Task: estimate the r2SCAN+D3(BJ) result for Sn2TaSe4Te2 (space group C2/m).
Answer: V/N 27.7 Å³/atom